Calculations on the reaction Ru(CH2CHCHCH)* → Ru* + CH2CHCHCH* on Ru(10-11) with rev-vdW-DF2 (remark: this method missed its lab check; the barrier may be too low, as DFT didn't follow the whole path) yield an activation energy from the adsorbed reactant of 0.71 eV.